When stannite Cu2CdSnS4 (I-42m) is calculated with GW (G0W0@HSE06), the QP renormalization factor Z_VBM is 0.74 and the renormalisation factor Z at the conduction-band minimum is 0.80.
We ran GW (G0W0@r2SCAN) on rhombohedral Zn3InGaO6 (R3m) and found that its QP renormalization factor Z_VBM is 0.76 and its renormalisation factor Z at the conduction-band minimum is 0.83.
We ran GW (G0W0@r2SCAN) on monoclinic Ag2HgGeS4 (Pc) and found that its QP renormalization factor Z_VBM is 0.74 and its renormalisation factor Z at the conduction-band minimum is 0.78.
We ran GW (G0W0@HSE06) on monoclinic Ag2HgSnSe3S (Cm) and found that its QP renormalization factor Z_VBM is 0.74 and its renormalisation factor Z at the conduction-band minimum is 0.77.
When tetragonal BaZnPF (P4/nmm) is calculated with GW (G0W0@r2SCAN), the QP renormalization factor Z_VBM is 0.77, the renormalisation factor Z at the conduction-band minimum is 0.80, the computed E_gap with SO coupling is 1.47 eV and the computed smallest same-k valence-to-conduction gap with SOC is 1.47 eV.
We ran GW (G0W0@HSE06) on monoclinic Cu2CdGeTe2Se2 (C2) and found that its QP renormalization factor Z_VBM is 0.75 and its renormalisation factor Z at the conduction-band minimum is 0.78.
We ran GW (G0W0@r2SCAN) on chalcopyrite ZnSnN2 (I-42d) and found that its QP renormalization factor Z_VBM is 0.70 and its renormalisation factor Z at the conduction-band minimum is 0.73.
We ran GW (G0W0@r2SCAN) on rhombohedral LaY3(BO3)4 (R32) and found that its QP renormalization factor Z_VBM is 0.79 and its renormalisation factor Z at the conduction-band minimum is 0.85.
We ran GW (G0W0@r2SCAN) on triclinic CuIn3Se5 (P1) and found that its QP renormalization factor Z_VBM is 0.69 and its renormalisation factor Z at the conduction-band minimum is 0.77.
We ran GW (G0W0@r2SCAN) on tetragonal BaCu2O2 (I41/amd) and found that its QP renormalization factor Z_VBM is 0.69 and its renormalisation factor Z at the conduction-band minimum is 0.81.
We ran GW (G0W0@r2SCAN) on monoclinic ordered Sc0.125Ga0.875N (Cm) and found that its QP renormalization factor Z_VBM is 0.78, its renormalisation factor Z at the conduction-band minimum is 0.82 and its computed E_gap with SO coupling is 3.57 eV.
When tetragonal ordered CuIn0.5Ga0.5Te2 (I-4) is calculated with GW (G0W0@r2SCAN), the QP renormalization factor Z_VBM is 0.72 and the renormalisation factor Z at the conduction-band minimum is 0.77.
We ran GW (G0W0@r2SCAN) on Cu2ZnGeTeS3 (Cm) and found that its QP renormalization factor Z_VBM is 0.70 and its renormalisation factor Z at the conduction-band minimum is 0.74.
When monoclinic Cu2ZnSnSe3S (Cm) is calculated with GW (G0W0@HSE06), the QP renormalization factor Z_VBM is 0.73 and the renormalisation factor Z at the conduction-band minimum is 0.78.
We ran GW (G0W0@r2SCAN) on monoclinic CuGaTeS (Cc) and found that its QP renormalization factor Z_VBM is 0.72 and its renormalisation factor Z at the conduction-band minimum is 0.78.
When rhombohedral Sr3Lu4O9 (R32) is calculated with GW (G0W0@r2SCAN), the QP renormalization factor Z_VBM is 0.77 and the renormalisation factor Z at the conduction-band minimum is 0.84.